Calculated properties

Q: What does r2SCAN give for Sr8PdIn2 [C2/m]?
A: The plasma frequency is 1.66 eV, the root-mean-square Fermi velocity is 2.49 ×10⁵ m/s, the product of resistivity and mean free path is 48.8 ×10⁻¹⁶ Ω m², the minimum plasma frequency is 1.46 eV, the ω_p,max is 1.79 eV and the ρλ product along the best axis is 42.2 ×10⁻¹⁶ Ω m².

Task: estimate the r2SCAN result for PIO4 [C2/c, monoclinic].
Answer: average net Bader charge per P atom 3.86 e, average net Bader charge per I atom 1.78 e and average net Bader charge per O atom -1.41 e

Task: estimate the r2SCAN result for Mn2TiSn [P4/mmm, tetragonal].
Answer: Mn–Sn nearest-neighbor distance 2.80 Å and Mn–Ti nearest-neighbor distance 2.80 Å

Q: What does r²SCAN+U give for Na3Yb2CrO6 [C2/m, monoclinic]?
A: The a-axis electron effective mass is 18 m_e and the electron mass parallel to the b-axis is 18 m_e.

Task: estimate the r2SCAN result for CaRh2Ga2 [I4/mmm, tetragonal].
Answer: shear modulus 41.8 GPa, elastic modulus (E) 110 GPa, Poisson coefficient 0.32, density ρ 7.06 g/cm³, incompressibility K 99.8 GPa and A_U 0.29

Q: What does r2SCAN give for WCrPt6 [P4/mmm]?
A: The DOS at E_F with SOC is 0.63 per eV per atom and the E_coh (SOC) is 5.52 eV/atom.

Task: estimate the r²SCAN+rVV10 shifted to the HSE06 gap result for K2Nd2US6 [C2/m].
Answer: refractive index at 589 nm normal to the ab plane 2.01, index of refraction at 589 nm along a principal axis tilted 6° from a 2.20 and real part of the refractive index at 589 nm with the electric field 6° off the b axis 2.21

Q: What does r²SCAN shifted to the HSE06 gap give for MgBe2P2 [P-3m1, trigonal]?
A: The n_⊥c (λ = 589 nm) is 3.10 and the refractive index along the c axis at 589 nm is 3.20.

Task: estimate the r2SCAN result for NbVPt6 [P4/mmm, tetragonal].
Answer: J_s 0.20 T and spin polarization at E_F 64 %

Q: What does r2SCAN give for Sc4AsSe2S [P2/m, monoclinic]?
A: The magnitude of the S quadrupole coupling constant is 0.890 MHz and the highest-frequency S NQR line is 0.459 MHz.

Q: What does r2SCAN give for Ba4Bi3ScO12 [Im-3m, cubic]?
A: The Ba 5d projected DOS at the Fermi level (states/eV per Ba atom) is 0.001, the Bi 6s projected DOS at the Fermi level (states/eV per Bi atom) is 0.34, the Bi 6p projected DOS at the Fermi level (states/eV per Bi atom) is 0.050, the Sc 3d projected DOS at the Fermi level (states/eV per Sc atom) is 0.21 and the O 2p projected DOS at the Fermi level (states/eV per O atom) is 0.19.

Q: What does r2SCAN give for Mg3AgAl3Ge2 [P-62m, hexagonal]?
A: The magnitude of the Al quadrupole coupling constant is 2.23 MHz, the highest-frequency Al NQR line is 0.607 MHz, the zz component of the Ge electric-field-gradient tensor in its principal axis system is -2.50 ×10²¹ V/m², the electric field gradient asymmetry η at the germanium nucleus is 0.00, the magnitude of the Ge quadrupole coupling constant is 11.9 MHz and the highest-frequency Ge NQR line is 1.98 MHz.

Q: What does r2SCAN give for La2Au3Zn [Fmmm, orthorhombic]?
A: The interband ε_2 at 3 eV is 4.6 and the interband ε_2 at 5 eV is 6.5.

Task: estimate the r2SCAN result for SrMnSn [P4/nmm, tetragonal].
Answer: elastic constant C11 93.3 GPa, elastic constant C12 10.7 GPa, elastic constant C13 27.8 GPa, elastic constant C33 64.6 GPa, elastic constant C44 29.9 GPa and elastic constant C66 34.3 GPa

Task: estimate the r²SCAN+rVV10 result for K2AtBr [R-3m, rhombohedral].
Answer: electron eff. mass (ab plane) 0.33 m_e and electron effective mass along c 0.32 m_e

Task: estimate the r²SCAN+rVV10 result for TlCaCdBr5 [C2/c, monoclinic].
Answer: atomic volume 34.3 Å³ per atom